Calculated properties

Si0.5Ge0.5(100)-(2×1), with one H on each dimer atom, etch step (*Si)GeH3 + *Ge-H → *Si + *Ge + GeH4(g) (GeH4 leaving, with a neighbour's H; once the site has reacted with 2 H2), at the Ge that starts bonded to H at 1.53, H at 1.53, H at 1.54 and Si at 2.40 Å, whose 2.40 Å bond breaks, 1.22 nm² cell by transition-state theory on r²SCAN+rVV10 (remark: this method missed its lab check on barriers; one random arrangement of the alloy) => log10 rate constant for passage through the transition state (s⁻¹, T = 25 °C) -14.4, log10 rate constant for passage through the transition state (s⁻¹, T = 250 °C) -2.3, log10 rate constant for passage through the transition state (s⁻¹, T = 600 °C) 4.2